Simulation summary

When a film, in (0001) orientation, of Co3Nb (slab thickness of about 14 Å) is calculated with DFT (LDA), the net magnetic moment μ is 0.26 μB/atom.

When the Te_Br defect (site 1 of 3) in ZrIBr2 in Amm2, no. 38 (sublattice concentration 1/16) is calculated with DFT (LDA), the calculated energy gap between occupied and unoccupied states is 0.000 eV.

When Cu2V2O7 (copper(II) pyrovanadate) in Fdd2, no. 43 is calculated with DFT (PBEsol) (remark: not the ground state), the net magnetic moment μ is 0.18 μB/atom.

We ran DFT (LDA) on the V_N⁰ defect in In3NSb2 in I-4m2, no. 119 (simulation box of 30 atoms) and found that its DOS near E_F (about ±0.4 eV) is 0.312 states/eV per atom.

We ran DFT (r2SCAN) on the V_Bi⁰ defect (site 1 of 2) in Bi2RuNaO6 in R3, no. 146 (simulation box of 30 atoms) and found that its average outward displacement of the defect's nearest neighbors is 0.156 Å and its maximum change in position of a host atom is 0.351 Å.

When Al substituting for Zn (site 2 of 3) in Mg3CdZn4O8 in C2 (12.5% Al) is calculated with DFT (r2SCAN), the calculated widest band gap in the vicinity of the Fermi level is 1.994 eV and the calculated energy gap between occupied and unoccupied states is 0.000 eV.

When Pt3Ca2Sb in R-3m, no. 166 is calculated with optB88-vdW, the DOS near E_F (about ±0.4 eV) is 0.438 states/eV per atom.

When Al9Ni5Co in R3, no. 146 is calculated with optB88-vdW, the DOS near E_F (about ±0.4 eV) is 0.338 states/eV per atom.

When the (010) surface of Hf5TaC6 in C2/m (4.9 Å film) is calculated with DFT (PBEsol), the electron work function is 3.56 eV.

When Cu4Hf3Si2 in P-62m, no. 189 is calculated with DFT (PBEsol), the DOS near E_F (about ±0.4 eV) is 0.337 states/eV per atom.

When the Bi_Si defect in Cu2MgSiSe4 in Pmn21, no. 31 (sublattice concentration 1/4) is calculated with rev-vdW-DF2 (remark: doubtful), the total magnetic moment per cell is 0.336 μB and the highest spin moment of any atom is 0.034 μB.

When Cs3CrF6 in Fm-3m is calculated with PET-OMat-S (machine-learned potential), the Poisson's ratio (Voigt–Reuss–Hill average) is 0.383.